Crystal & Symmetry & System & Method & Remark & Result & measured \\
\hline
bare Ru(0001) & - & surface Ru atom (bonded to 9 Ru, and to C of the adsorbate; 0.1 Å above the adsorbate-free surface's top heavy atom; one of 2 alike) beside intact adsorbed RuCpEt(CO)2, coverage 0.99 per nm² & r2SCAN+rVV10 & at best metastable, as a reacted form is lower & smallest bond length d(Ru–Ru) 2.62 Å; Ru-Ru bond length (max) 2.78 Å; Ru(surface)-C(adsorbate) bond distance 2.13 Å & - \\
amorphous indium-zinc oxide (1:3 In:Zn) & - & Zn atom (neighbours O at 1.82, 1.84 and 1.96 Å; nearest metal Zn at 2.68 Å; 2.73 Å from the defect) at an O vacancy (charge +2; the missing O was bonded to 1 In and 3 Zn; nearest metals In at 2.1 Å, Zn at 2.3 Å, Zn at 2.7 Å, Zn at 3.1 Å and Zn at 3.2 Å) & HSE06 on r2SCAN geometries & such values missed their lab check; a learned potential made the glass & ⁶⁷Zn NQCC (C_Q) 57.1 MHz; quadrupole asymmetry parameter η 0.65 & - \\
amorphous InGaZnO_x (In/Ga/Zn molar ratio 2/1/2) & - & O atom (neighbours Zn at 2.01 Å (which has 4 O), Zn at 2.03 Å (4 O), In at 2.14 Å (5 O), In at 2.31 Å (4 O); 2.43 Å from the defect) at an O vacancy (charge 0; the missing O was bonded to 3 In and 1 Ga; nearest metals Ga at 1.6 Å, In at 1.9 Å, In at 2.4 Å, In at 2.4 Å and Ga at 3.5 Å) & LAK on r2SCAN geometries & such values missed their lab check; a learned potential made the glass & ¹⁷O quadrupolar coupling constant C_Q -3.16 MHz; quadrupole asymmetry parameter η 0.22 & - \\
aqueous equilibrium [Cu(C3H2O4)(H2O)2]⁻ + C3H2O4²⁻ ⇌ [Cu(C3H2O4)2(H2O)]³⁻ + H2O & - & ligand, in any protonation state: malonate & PBE0-D3(BJ)/SMD//B3LYP-D4 with 12 explicit outer waters & the same calculation in ωB97M-V/SMD missed its lab check; the method's mean absolute error on like measurements is 2.2 log units & log₁₀ K$_{bind}$ (25 °C) -2.8 & - \\
pristine W(110) & - & reaction Hthd → C11H19O2* + H* (in which further bonds part too; Hthd = 2,2,6,6-tetramethyl-3,5-heptanedione (enol)), in-plane cell area 1.48 nm², pressure of the gas 10 Pa & transition-state theory on rev-vdW-DF2//r2SCAN+rVV10 & this method missed its lab check on sticking probabilities & Arrhenius activation energy of the reaction from the adsorbed state at 250 °C 0.45 eV; log10 of the surface reaction rate constant relative to the adsorbed state, k in s⁻¹, T = 250 °C 8.6; log10 of the reactive sticking probability at 250 °C 0.0 & - \\
wurtzite GaN & - & S$_{\mathrm{N}}$-Fe$_{\mathrm{Ga}}$ complex, charge +1, C3v symmetry, local vibrational mode: the 2nd highest of 2, 2-fold degenerate, in a phonon gap & DFT (r2SCAN) & its lab check passed, but had no case like this & harmonic isotope shift for ³²S → ³⁴S at the S atom of the defect -8.9 cm⁻¹ & - \\
α-cristobalite SiO$_2$(101) with 4.9 NH$_2$/nm² & - & reaction N-H* + Sn(NMe2)4 → N-Sn(NMe2)3* + HNMe2 (first ligand exchange), periodic surface cell, 1.63 nm² & r2SCAN+rVV10 & the surface is metastable, as it has a lower form & Sn-N internuclear distance across the new bond in the optimized product structure 2.03 Å & - \\
free-standing monolayer BiOCl & - & - & rev-vdW-DF2 & such values missed their lab check & E$_{VBM}$ vs. vacuum -7.66 eV & - \\
F on O's site in amorphous InGaZnO4 (cooled at 270 K/ps) & - & at an O site originally bonded to Ga at 1.82 Å, In at 2.13 Å, In at 2.18 Å & HSE06 (relaxed in HSE06) & a learned potential made the glass; not checked against measurements; one site in one model & transition level ε(+/-) measured down from the CBM -0.49 eV & - \\
gas-phase dissociation IrCp(CO)(NH3)⁺ → IrCp(CO)⁺ + NH3 & - & - & ωB97M-V//ωB97X-D3(BJ) & not checked against measurements & reaction energy for dissociation at 0 K 2.39 eV & - \\
single gas-phase pair of neutral N and Tc atoms & - & most stable electronic state found, E = 0 for the dissociated atoms & scalar-relativistic Hartree-Fock & not checked against measurements & E$_{int}$ at R = 1 Å 33.34 eV; E$_{int}$ at R = 1.1 Å 17.89 eV; E$_{int}$ at R = 1.2 Å 9.239 eV; E$_{int}$ at R = 1.3 Å 4.543 eV; E$_{int}$ at R = 1.4 Å 2.241 eV & - \\
Mn at the Σ13 (320)[001] symmetric tilt grain boundary in fcc Cu & - & substituting for Cu, 4.34 solute atoms per nm² & DFT (r2SCAN) & - & minimum Mn-Cu internuclear distance 2.68 Å; Bader charge q$_B$ of the Mn impurity 0.78 e; expansion normal to the boundary relative to the clean boundary 0.13 Å; Mn solute magnetic moment 4.13 Bohr magnetons & - \\
hydroxylated (010) β-Ga$_2$O$_3$ (OH coverage: 5.8 nm⁻² terminal, 5.8 nm⁻² bridging) & - & band of the Ga-O stretch of OH bonded to Ga (the 3rd highest in wavenumber of 3 such; 2 modes per cell), supercell cross-section 1.4 nm² & DFT-PBEsol & not checked against measurements & surface-normal component of the infrared intensity per cell 6.2 km/mol & - \\
N interstitial at the CoSi$_2$(111)/3C-SiC(111) coincidence interface with both sides Si-terminated & - & 1.10 nm² of interface per solute atom, surface cell ratio 9:13, relative rotation 13.9°, residual SiC strain 1.5% / 1.5% & RPBE & the same calculation in r2SCAN missed its lab check; an idealized interface, with no sites tried inside the SiC; includes a transfer of charge that parted faces wouldn't have & ΔW$_{sep}$ per solute atom (Rice-Wang), solute on the SiC fracture surface, negative for embrittlement -0.78 eV & - \\
O_i in an m-HfO$_2$(010) stack with TiN(001) electrodes on both sides & - & electrode side of interface 1, 2.3 Å from the interface, 9.4×10¹³ /cm² & DFT-PBEsol & one site in one model; the defect moves or rebonds away from this site & net Bader charge of the O atom -1.34 e & - \\
gas-phase dissociation SiH2(nPr)⁻ → SiH2⁻ + nPr & - & - & ωB97M-V//ωB97X-D3(BJ) & not checked against measurements & reaction energy for dissociation at 0 K 2.82 eV & - \\
the gas-phase dissociative ionization e⁻ + InF(NH2)2 → In(NH2)2⁺ + F + 2 e⁻ & - & - & ωB97M-V//ωB97X-D3(BJ) & not checked against measurements & reaction threshold energy from thermochemistry at 0 K 11.55 eV & - \\
Ge-alloyed polar Pca2₁ ZrO$_2$ with Ge on 6.25% of cation sites & - & (001)-oriented film, ε = +1% (biaxial), one Zr$_{30}$Ge$_2$O$_{64}$ special quasirandom structure, monodomain, x1 along the long cell axis, x3 along P referenced to fluorite & r2SCAN+rVV10 & not checked against measurements & elastic constant C$_{44}$ 77 GPa; elastic constant C$_{55}$ 49 GPa; elastic constant C$_{66}$ 87 GPa & - \\
the reaction H2* + O* → OH* + H* on Ru/Si-terminated CsCl-type RuSi(110) & - & - & r2SCAN+rVV10//rev-vdW-DF2 & not checked against measurements & ΔE of reaction with adsorbates at infinite separation 0.10 eV & - \\
a 4-layer stack of MoSi2N4 in AbBcBbA BcCaCcB AbBcBbA BcCaCcB stacking & - & sites lettered from the bottom, anions in capitals & DFT (LDA) & not checked against measurements; the LDA lacks long-range dispersion & interlayer binding energy per van der Waals gap 9.08 meV Å⁻² & - \\
the gas-phase reaction Ga(NEtMe)3 → GaH(NEtMe)2 + MeN=CHMe & - & - & ωB97M-V//PBE0-D3(BJ) & not checked against measurements & reaction enthalpy ΔH$_r$ at T = 298 K 87.4 kJ mol⁻¹; ΔG (298 K, 1 bar) 35 kJ mol⁻¹; ΔG (500 K, 1 bar) -3 kJ mol⁻¹; ΔG (700 K, 1 bar) -42 kJ mol⁻¹ & - \\
sphalerite-type GaN with Ca and Nb occupying 4.17% and 2.08% of the cation sublattice, respectively & - & fully relaxed, single Ga$_{45}$Ca$_2$NbN$_{48}$ SQS & r2SCAN+rVV10 & - & effective coordination number (ECN) of Ga 4.0; d$_{mean}$(Ga), bond length 1.948 Å; effective coordination number (ECN) of Nb 4.0; d$_{mean}$(Nb), bond length 1.951 Å; effective coordination number (ECN) of Ca 4.0; d$_{mean}$(Ca), bond length 2.221 Å & - \\
W_5 on tetragonal W$_2$N (β-Mo$_2$N type), clean (001) surface & - & - & DFT-PBEsol & the surface is metastable, as it has a lower form; the same calculation in r2SCAN+rVV10 missed its lab check; reactions weren't searched for, so a lower one may exist & ΔE (surface-bond-breaking vs lowest-energy intact configuration) -2.95 eV & - \\
H interstitial near the interface of fully strained Al$_{0.25}$Ga$_{0.75}$N on GaN(0001) & - & 2.7 Å into the GaN from interface 1, the Ga face, (0001), of GaN against Al0.25Ga0.75N, bonded to 1 Ga + 1 N at charge +1, bonded to 3 Ga at charge -1 & DFT (r2SCAN) & one site in one model; a metastable level in HSE06; the same calculation in HSE06 missed its lab check & E(0/-1) − E$_V$, with E$_V$ of GaN 1.49 eV & - \\
the gas-phase dissociative ionization e⁻ + SbOBr3 → SbBr3⁺ + O + 2 e⁻ & - & - & CCSD(T)//ωB97X-D3(BJ) & not checked against measurements & reaction threshold energy from thermochemistry at 0 K 12.23 eV & - \\
Ge-I & - & Co$_{\mathrm{Ge}}$ defect & r2SCAN with HSE06 band edges & an unsure finite-size correction; spin-orbit coupling matters here, and is left out; less sure for a partly filled d or f shell; this method missed its lab check & transition level ε(0/-) measured from the VBM 0.22 eV; transition level ε(0/-) measured down from the CBM 0.54 eV & Ge (Fd-3m): defect level above the valence band 0.25 eV (for Co, acceptor, first level), defect level below the conduction band 0.31 eV (for Co, acceptor) \\
rutile GeO$_2$ & No. 136 & P$_{\mathrm{Ge}}$ defect, +1 charge state, 1 × 10²⁰ defects per cm³, excluding phonon scattering by free carriers & r2SCAN + T-matrix and Boltzmann transport & this method missed its lab check on dopants that give free carriers; the defect's scattering is probably a little low & mode-averaged phonon-defect scattering rate at 1.5 THz with only the interatomic force constants (IFCs) perturbed 0.12 ns⁻¹; mode-averaged phonon-defect scattering rate at 2 THz with only the interatomic force constants (IFCs) perturbed 0.38 ns⁻¹; mode-averaged phonon-defect scattering rate at 3 THz with only the interatomic force constants (IFCs) perturbed 2.4 ns⁻¹; mode-averaged phonon-defect scattering rate at 4 THz with only the interatomic force constants (IFCs) perturbed 12 ns⁻¹; mode-averaged phonon-defect scattering rate at 6 THz with only the interatomic force constants (IFCs) perturbed 58 ns⁻¹; mode-averaged phonon-defect scattering rate at 8 THz with only the interatomic force constants (IFCs) perturbed 63 ns⁻¹ & - \\
electron-induced dipolar dissociation of gaseous IrF$_2$(NH$_2$) into F⁻ and IrF(NH$_2$)⁺ & - & - & r2SCAN-D4//ωB97X-D3(BJ) & not checked against measurements & reaction threshold energy from thermochemistry at 0 K 9.69 eV & - \\
gas-phase DEA reaction NHCl$_2$ + e⁻ → NCl$_2$ + H⁻ & - & - & CCSD(T)//ωB97X-D3(BJ) & not checked against measurements & reaction threshold energy from thermochemistry at 0 K 2.65 eV & - \\
gas-phase dissociative electron attachment e⁻ + Se(NMe2)(OH) → Se(OH)⁻ + NMe2 & - & - & r2SCAN-D4//ωB97X-D3(BJ) & not checked against measurements & reaction threshold energy from thermochemistry at 0 K 0.39 eV & - \\
gas-phase dissociative electron attachment e⁻ + GeMe3(acac) → GeMe3⁻ + acac & - & acac: acetylacetonato & PBE0-D3(BJ)//ωB97X-D3(BJ) & not checked against measurements & reaction threshold energy from thermochemistry at 0 K 2.11 eV & - \\
otherwise Cl-terminated Si(001)-(2×1) & - & reaction SiH2(g) → SiH2* (addition to dangling bonds; the Si atom bridges the two sites) at the two atoms of one dimer (bare Ge and bare Ge), periodic surface cell, 2.36 nm² & r2SCAN+rVV10 & a structure isn't fully relaxed & change in the product's energy relative to the separated reactants on including ZPE 0.16 eV & - \\